HSE06 on r2SCAN geometries run on Si3N4 (P63/m), cleavage through a sheet of interstitial H in the (10-10) plane, β-Si3N4-type structure, 9.06 H per nm² or 2 per primitive cell of the plane, neutral cell, cut between atomic planes 1.24 Å apart, with Si outermost on both sides (remark: not checked against measurements; may depend on the slab's thickness) finished: relaxed ΔW_sep per H atom (bulk-to-surface E_seg, negative if embrittling) = -1.85 eV, relative change in relaxed cleavage energy compared with the pristine crystal = -55.7 %, ideal work of separation to form two relaxed surfaces = 2.13 J m-2
r²SCAN run on Rh (Fm-3m, no. 225), cleavage through a sheet of interstitial H in the (111) plane, 5.33 H per nm² or 1 per 3 primitive cells of the plane, neutral cell, cut between atomic planes 2.19 Å apart (remark: r2SCAN probably overstates the clean faces' magnetism) finished: relaxed ΔW_sep per H atom (bulk-to-surface E_seg, negative if embrittling) = -0.85 eV, relative change in relaxed cleavage energy compared with the pristine crystal = -15.9 %
r²SCAN run on Mo (Im-3m, no. 229), cleavage through a sheet of interstitial H in the (100) plane, 5.03 H per nm² or 1 per 2 primitive cells of the plane, neutral cell, cut between atomic planes 1.58 Å apart (remark: r2SCAN probably overstates the clean faces' magnetism) finished: relaxed ΔW_sep per H atom (bulk-to-surface E_seg, negative if embrittling) = -1.42 eV, relative change in relaxed cleavage energy compared with the pristine crystal = -16.9 %